The C_Si-Si_C associate in 4H-SiC (4H polytype, charge 0, on the Si site with 4 C at 1.88 to 1.89 Å and the C site with 4 Si at 1.88 to 1.90 Å, atom: C with 3 C at 1.65 to 1.66 Å and 1 Si at 1.85 Å, part of the defect) was studied in r2SCAN ΔSCF (remark: such values missed their lab check), where its C 1s core-level binding energy shift relative to the average over C sites in the perfect crystal equals 2.30 eV, its C 1s initial-state CLS vs. site-averaged C in the defect-free host equals 2.47 eV and its final-state relaxation contribution to the C 1s BE shift from the perfect-lattice C site average equals -0.17 eV.

PH3 on the (2×2) reconstruction of GaAs(100) with mixed As-S dimers on top (molecular adsorption, coverage 0.78 nm⁻²) was studied in HSE06-D3//r2SCAN+rVV10 (remark: not checked against measurements; a bond of the surface opens), where its adsorption energy, defined as E(adsorbate/surface) − E(surface) − E(free adsorbate) equals -0.59 eV.